ordered Hf0.5Zr0.5Se0.5S2.5 (No. 6)
functional: r2SCAN+D4
shear modulus: 22 GPa
Young's modulus: 55 GPa

LiSm2GaO (P4/mmm)
functional: r2SCAN+rVV10
shear modulus: 59 GPa
Young's modulus: 142 GPa

MgTi4N5 (No. 87)
functional: DFT (r2SCAN)
shear modulus: 204 GPa
Young's modulus: 490 GPa

Ir3Ge7 (Im-3m)
functional: DFT (r2SCAN)
shear modulus: 100 GPa
Young's modulus: 250 GPa

Sc2GeO5 (C2/c)
functional: r2SCAN+rVV10
shear modulus: 67 GPa
Young's modulus: 176 GPa

MgV5O12 (P1)
functional: r2SCAN+U
shear modulus: 36 GPa
Young's modulus: 92 GPa

HfTa2N (No. 129)
functional: DFT (r2SCAN)
shear modulus: 84 GPa
Young's modulus: 225 GPa

Ba2Y2O5 (Pbam)
functional: DFT (r2SCAN)
shear modulus: 37 GPa
Young's modulus: 97 GPa